DFT results

## Fe2CoPd (space group P4/mmm), (110) surface, 7.8 Å film
DFT-PBE results
DOS near E_F (about ±0.2 eV): 0.895 states/eV per atom
electron spin polarization in an energy window around E_F: -56.47 %
largest local spin magnetic moment μ_spin: 3.008 μB